Simulation summary

| Crystal | Space group | Case | Method | Remark | net spin magnetic moment per cell [Bohr magnetons] | Maximum local spin moment [Bohr magnetons] |
|---|---|---|---|---|---|---|
| orthorhombic Na₃PuO₄ | Fmmm | neutral V_Na center (site 3 of 3), 32 atoms per supercell | LDA+U | - | 11 | 2.524 |
| CoSnF6 | R-3 | Cu substituting for Co, 1 in 4 | mTASK | - | 10 | 2.877 |
| orthorhombic ScInAl₂N₄ | Pmm2 | neutral V_In center, 32 atoms per supercell | GGA-PBEsol | doubtful | 0.341 | 0.045 |
| post-titanite CaGe₂O₅ | - | Fe_Ge center (6-fold site), 1/8 substitution | MGGAC | - | 1.988 | 1.815 |
| MgCd4O5 | I-4 | N substituting for O (next to 4 Cd), 1 in 20 | vdW-DF2 | - | 1.074 | 0.445 |
| trigonal In₄Ga₂AsSb₅ | P3m1 | Hg_In center (site 2 of 4), 1/12 substitution | r2SCAN+rVV10 | doubtful | 0.111 | 0.012 |
| orthorhombic WMoS₃Se | Pmc2₁ | Sb_S center (site 3 of 3), 1/12 substitution | r²SCAN | doubtful: the moment doesn't fit the electron count, so bands are partly filled on this k-mesh | 0.885 | 0.153 |
| Sr3CaIrO6 | R-3c | Cl substituting for O, 1 in 24 | r²SCAN | - | 3 | 0.525 |